First-principles data

* amorphous Si3N4 with 4.3 NH2 and 4.3 NH per 100 Å² of surface, Mo(CO)6 adsorbed on a full inhibitor layer of butanoic acid (bound by nPrCOOH + NH2* → C4H7O2* + NH3; 4.3 per nm²), lateral cell area 1.16 nm², under 10 Pa of gas: transition-state theory on r2SCAN+rVV10 (remark: not checked against measurements; one patch of a glass that a learned potential made; the slab has a lower form; with estimated vibrations) base-10 logarithm of the equilibrium fractional coverage of the intact adsorbate at 250 °C, without reactions -8.4
* bare Mo(110) slab, trimethylindium adsorbed on a full inhibitor layer of butanethiol (bound by BuSH → C4H9S* + ½ H2; 5.9 per nm²), lateral cell area 1.54 nm², under 10 Pa of gas: transition-state theory on optB88-vdW//r2SCAN+rVV10 (remark: not checked against measurements; with estimated vibrations) base-10 logarithm of the equilibrium fractional coverage of the intact adsorbate at 250 °C, without reactions -7.9
* bare W(110) slab, (cyclopentadienyl)tris(dimethylamido)hafnium adsorbed on a full inhibitor layer of benzaldehyde (bound by benzaldehyde → C7H5O* + ½ H2; 2.0 per nm²), less one molecule per cell,, lateral cell area 1.48 nm², under 10 Pa of gas: transition-state theory on rev-vdW-DF2//r2SCAN+rVV10 (remark: not checked against measurements; with estimated vibrations) base-10 logarithm of the equilibrium fractional coverage of the intact adsorbate at 250 °C, without reactions -0.2
* methylated amorphous SiO2 (a model of SiOCH), with 2.8 Si-CH3 and 1.4 OH per nm², (benzene)(1,3-cyclohexadiene)ruthenium adsorbed, 1.45 nm² cell, gas at 10 Pa: transition-state theory on ωB97M-V//r2SCAN+rVV10 (remark: not checked against measurements; one patch of a glass that a learned potential made; the slab may have a lower form) base-10 logarithm of the equilibrium fractional coverage of the intact adsorbate at 250 °C, without reactions -6.3
* bare Cu(111) slab, MoO2Cl2 adsorbed on a full inhibitor layer of butylphosphonic acid (bound by BuPO3H2 → PC4H10O3* + ½ H2; 5.4 per nm²), lateral cell area 1.48 nm², under 10 Pa of gas: transition-state theory on optB88-vdW//r2SCAN+rVV10 (remark: not checked against measurements; with estimated vibrations) base-10 logarithm of the equilibrium fractional coverage of the intact adsorbate at 400 °C, without reactions -10.2
* TiN (100), bare, HfCl4 adsorbed on a full inhibitor layer of butylphosphonic acid (bound by BuPO3H2 → PC4H10O3* + ½ H2; 5.6 per nm²), lateral cell area 1.78 nm², under 10 Pa of gas: transition-state theory on r2SCAN+rVV10 (remark: not checked against measurements; its electronic state is in doubt; with estimated vibrations) base-10 logarithm of the equilibrium fractional coverage of the intact adsorbate at 250 °C, without reactions -10.3
* amorphous Al2O3 surface with an OH density of 7.2 nm⁻², pinacolborane adsorbed, lateral cell area 1.11 nm², under 10 Pa of gas: transition-state theory on r2SCAN+rVV10 (remark: not checked against measurements; includes a surface proton's move; one patch of a glass that a learned potential made; the slab has a lower form) base-10 logarithm of the equilibrium fractional coverage of the intact adsorbate at 250 °C, without reactions -2.3
* hydroxylated m-ZrO2(-111) surface (4.5 bridging OH/nm²), MoO2Cl2 adsorbed on a full inhibitor layer of aniline (bound by aniline + OH* → C6H6N* + H2O; 2.3 per nm²), less one molecule per cell,, lateral cell area 1.33 nm², under 10 Pa of gas: transition-state theory on r2SCAN+rVV10 (remark: not checked against measurements; with estimated vibrations) base-10 logarithm of the equilibrium fractional coverage of the intact adsorbate at 400 °C, without reactions 0.0